Computed values

PET-OMAD-S (machine-learned potential) gives the magnesium mercury sulfide MgHgS2 in Pmc21, No. 26 (remark: without LO-TO splitting) an ω_max(Γ) of 346 cm-1.
DFT (PBEsol) predicts that the La-Nb-Al compound LaNb2Al4 in I4/mmm, No. 139 has an electrical resistivity at 300 K of 65.0 micro-ohm cm.
hybrid DFT (HSE06) predicts that the magnesium boride Mg2B in R-3m, No. 166 has an average DOS within approximately ±0.2 eV of the Fermi level of 0.244 states/eV per atom.
AM05 gives the Ni-Ag-Cu compound NiAgCu3 in Imm2, No. 44 (-1.5% biaxial strain parallel to (001)) an average DOS within approximately ±0.2 eV of the Fermi level of 0.457 states/eV per atom.
r2SCAN+SOC predicts that the La-Li-Au-Ag compound LaLiAuAg in R3m, No. 160 (same cell size and shape as LaPdAuAg) has an average DOS within approximately ±0.2 eV of the Fermi level of 0.828 states/eV per atom and an avg. Fermi velocity vF of 2.617 10⁵ m/s.
DFT (r2SCAN) gives Mg2Cd5STe6 in R3m, No. 160 a softest optical mode frequency at q = 0 (negative if unstable) of 17.30 cm-1.
sX-LDA gives GaSiIO6 in P312, No. 149 a calculated band gap of 2.10 eV.
HISS predicts that In2Ga2BSb5 in I-4m2 has an atomic volume of 28.2 Å3/atom.
DFT (r2SCAN) predicts that the indium gallium aluminum antimonide InGa4AlSb6 in P3m1, No. 156 (uniaxial strain ε = -1.5% along [11-20]) has an atomic volume of 29.7 Å3/atom.
r2SCAN+rVV10 predicts that the Ca-Pd-Cu compound CaPdCu2 in R3m, No. 160 has an atomic volume of 18.3 Å3/atom.
MS2 gives the potassium silver yttrium chloride KAg2YCl6 in R-3, No. 148 (same cell size and shape as KAg2BiCl6) a calculated band gap of 3.49 eV.
DFT (PBEsol) predicts that In4SbAs3 in Pm-3m, No. 221 has an average DOS within approximately ±0.2 eV of the Fermi level of 0.585 states/eV per atom.
MACE-MPA-0 (machine-learned potential) gives the Rb-In-Pb-Sn compound Rb2In2PbSn in P4mm, No. 99 (shear strain of +1.8% between the [001] and [110] directions) an energy difference ΔE with respect to the unstrained lattice of 0.227 meV atom⁻¹ and a shear stress of 0.106 GPa.
SevenNet-0 (machine-learned potential) predicts that the cesium gold magnesium telluride CsAuMgTe2 in Cmme, No. 67 (+3% biaxial strain parallel to (010)) has an energy difference ΔE with respect to the unstrained lattice of 3.807 meV atom⁻¹ and a mean biaxial stress (tension positive) of 0.524 GPa.
TM predicts that the barium strontium cadmium oxide BaSr2Cd2O5 in C2/m, No. 12 has an atomic volume of 16.2 Å3/atom.
PET-OMat-S (machine-learned potential) gives the vanadium tantalum niobium carbide VTaNbC3 in P-3m1, No. 164 a shear modulus (VRH average) of 179.7 GPa, an E_VRH of 447.0 GPa, an elastic constant C11 of 522.7 GPa, an elastic constant C12 of 170.3 GPa, an elastic constant C13 of 185.0 GPa and an elastic constant C33 of 487.1 GPa.
PET-OMat-S (machine-learned potential) predicts that Hf4CN3 in I4/mmm, No. 139 (remark: without LO-TO splitting) has an ω_max(Γ) of 597 cm-1.
DFT (r2SCAN) predicts that the W-Ni compound WNi2 in Immm, No. 71 has an enthalpy of formation of -0.04 eV/atom.
hybrid DFT (HSE06) gives Rb2HfBr4I2 in C2/m, No. 12 (uniaxial ε_[010] = +2.4%, ε⊥ = 0) a calculated band gap of 3.84 eV.
DFT (r2SCAN) gives the Cu-Au-Al compound Cu6AuAl in P-6m2, No. 187 a basal-plane resistivity due to electron-phonon scattering at 300 K of 5.521 micro-ohm cm, a ρc (phonon-limited, 300 K) of 3.918 micro-ohm cm, a dimensionless electron–phonon coupling λel-ph of 0.199 and a mean free path of electrons at 300 K of 22.32 nm.
DFT (PBEsol) predicts that the sodium gold oxide Na3AuO in Pm-3m, No. 221 (+2% biaxial strain parallel to (001)) (remark: without LO-TO splitting) has an ω_max(Γ) of 394 cm-1.
TM gives the lanthanum iridium boride LaIr2B2 in Fddd, No. 70 an enthalpy of formation of -0.69 eV/atom.
r2SCAN+rVV10 gives the Y-Ag-In compound YAg2In4 in P4/mmm, No. 123 (same cell size and shape as ScAg2In4) a calculated band gap of 0.00 eV.
DFT (PBEsol) gives LaGaSe2 in P21 (at 2 GPa) (remark: doubtful: the cell may not be fully relaxed) a softest optical mode frequency at q = 0 (negative if unstable) of 18.72 cm-1.